First-principles data

r2SCAN run on ordered Mn5Ge1.5Si1.5 [P-62m], neutral Ge_Si, 32-atom cell finished: density of states N(E) averaged over approximately EF ± 0.4 eV = 0.418 states/eV per atom, spin polarisation of the electronic states near the Fermi level = -23.01 %, total spin magnetic moment of the cell = 58.05 Bohr magnetons, maximum local spin moment = 3.447 Bohr magnetons
SG4 run on Nb3SiC [Cmcm], B_C, 1 in 6 finished: density of states N(E) averaged over approximately EF ± 0.4 eV = 0.420 states/eV per atom
r2SCAN+D3(BJ) run on HfZr2PtTe8 [P3m1], neutral Te vacancy (site 3 of 8), 36-atom cell finished: density of states N(E) averaged over approximately EF ± 0.4 eV = 0.369 states/eV per atom
r2SCAN run on magnesium platinum gallium silicide (Mg4Pt2GaSi) [P-6m2], neutral V_Pt (next to 3 Ga), 32-atom cell finished: density of states N(E) averaged over approximately EF ± 0.4 eV = 0.200 states/eV per atom
MVS run on strontium aluminum tin germanide (Sr3Al2SnGe) [Imm2], neutral Al_Sn, 35-atom cell finished: density of states N(E) averaged over approximately EF ± 0.4 eV = 0.249 states/eV per atom
WC run on barium rhodium silicide (BaRh6Si4) [P-6m2] finished: density of states N(E) averaged over approximately EF ± 0.4 eV = 0.373 states/eV per atom
r2SCAN run on famatinite (Cu3SbS4), Zn_Cu (site 2 of 2), 1 in 12 finished: density of states N(E) averaged over approximately EF ± 0.4 eV = 0.279 states/eV per atom
TM run on intermetallic Hf2V3Pt [R-3m] finished: density of states N(E) averaged over approximately EF ± 0.4 eV = 0.860 states/eV per atom
r2SCAN+SOC run on Hf3GaN2 [P63/mmc], neutral B interstitial, 48-atom cell finished: density of states N(E) averaged over approximately EF ± 0.4 eV = 0.274 states/eV per atom
HSE06 run on In6As5Sb [P-1] finished: density of states N(E) averaged over approximately EF ± 0.4 eV = 0.396 states/eV per atom
LDA run on ScFe4As2 [P42/mnm] finished: density of states N(E) averaged over approximately EF ± 0.4 eV = 0.960 states/eV per atom, spin polarisation of the electronic states near the Fermi level = 3.67 %, maximum local spin moment = 1.435 Bohr magnetons
PBEsol run on La8Ga2Si [P-1], neutral La vacancy (next to 1 Ga, 3 La and 2 Si), 33-atom cell finished: density of states N(E) averaged over approximately EF ± 0.4 eV = 1.117 states/eV per atom
LDA run on intermetallic ScCoIn5 [P4/mmm] finished: density of states N(E) averaged over approximately EF ± 0.4 eV = 0.443 states/eV per atom
WC run on hcp iron, Sn_Fe, 1 in 36 finished: density of states N(E) averaged over approximately EF ± 0.4 eV = 1.380 states/eV per atom, spin polarisation of the electronic states near the Fermi level = -45.21 %, total spin magnetic moment of the cell = 89.2 Bohr magnetons, maximum local spin moment = 2.632 Bohr magnetons
r2SCAN run on CoNi2Al4 [C2/m] finished: density of states N(E) averaged over approximately EF ± 0.4 eV = 0.245 states/eV per atom
r2SCAN run on phi-AgIn2 [I4/mcm], Ti_In, 1 in 16 finished: density of states N(E) averaged over approximately EF ± 0.4 eV = 0.439 states/eV per atom, spin polarisation of the electronic states near the Fermi level = 11.57 %, total spin magnetic moment of the cell = 1.735 Bohr magnetons, maximum local spin moment = 1.506 Bohr magnetons
HISS run on ordered Cu3In0.5Ga0.5 [P-6m2] finished: density of states N(E) averaged over approximately EF ± 0.4 eV = 0.236 states/eV per atom
SOGGA run on intermetallic Yb2Au3Sn2 [C2/m], neutral V_Yb (next to 7 Au, 6 Sn and 1 Yb), 42-atom cell (remark: doubtful) finished: density of states N(E) averaged over approximately EF ± 0.4 eV = 0.387 states/eV per atom
r2SCAN+D3(BJ)-ATM run on GeSi9C2 [Pmm2], neutral Si vacancy (site 6 of 9), 48-atom cell finished: density of states N(E) averaged over approximately EF ± 0.4 eV = 0.092 states/eV per atom
HISS run on 1T-SiTe2 [P-3m1] (remark: doubtful) finished: density of states N(E) averaged over approximately EF ± 0.4 eV = 0.248 states/eV per atom
HSE06 run on cerium iron germanide (CeFeGe3) [Fmm2] (remark: doubtful: the average over energy may be far from the value at the Fermi level itself, and can even change the other way) finished: density of states N(E) averaged over approximately EF ± 0.4 eV = 0.540 states/eV per atom
PBEsol run on intermetallic AgSnBi [R-3m], neutral V_Sn, 24-atom cell finished: density of states N(E) averaged over approximately EF ± 0.4 eV = 0.324 states/eV per atom
r2SCAN+rVV10+SOC run on niobium diselenide [P6_3/mmc] finished: density of states N(E) averaged over approximately EF ± 0.4 eV = 0.594 states/eV per atom
vdW-DF2 run on PtAg3 [Pm-3m], Mo substituting for Pt, 11.1% Mo (remark: doubtful: a missing or small moment may come from starting with too little spin, or none) finished: density of states N(E) averaged over approximately EF ± 0.4 eV = 0.505 states/eV per atom, total spin magnetic moment of the cell = 0.019 Bohr magnetons, maximum local spin moment = 0.015 Bohr magnetons
HISS run on vanadium molybdenum antimonide (V3Mo3Sb2) [R32], W_Mo, 1 in 12 finished: density of states N(E) averaged over approximately EF ± 0.4 eV = 0.463 states/eV per atom
r2SCAN-L run on lithium strontium ruthenium oxide (LiSr3Ru2O9) [P-3] finished: density of states N(E) averaged over approximately EF ± 0.4 eV = 0.607 states/eV per atom
r2SCAN+SOC run on intermetallic Rh3In [I4/mmm], Tl_In, 1 in 8 finished: density of states N(E) averaged over approximately EF ± 0.4 eV = 0.974 states/eV per atom
LDA run on titanium tin tantalum selenide (TiSnTaSe6) [P3m1] finished: density of states N(E) averaged over approximately EF ± 0.4 eV = 0.369 states/eV per atom
MS-PBEl run on BaRuIn3 [Pm-3m], neutral In vacancy, 40-atom cell finished: density of states N(E) averaged over approximately EF ± 0.4 eV = 0.574 states/eV per atom
vdW-DF-C09 run on barium zirconium iron oxide (Ba2ZrFeO6) [Fm-3m], La_Ba, 1 in 6 finished: density of states N(E) averaged over approximately EF ± 0.4 eV = 0.332 states/eV per atom, spin polarisation of the electronic states near the Fermi level = -97.58 %, total spin magnetic moment of the cell = 5.003 Bohr magnetons, maximum local spin moment = 1.434 Bohr magnetons
r2SCAN run on intermetallic HfZrMoZn [F-43m], neutral V_Mo, 32-atom cell finished: density of states N(E) averaged over approximately EF ± 0.4 eV = 0.766 states/eV per atom
LDA run on LaIr2Zn2B [P4/mmm], neutral Zn-on-B antisite, 24-atom cell finished: density of states N(E) averaged over approximately EF ± 0.4 eV = 0.337 states/eV per atom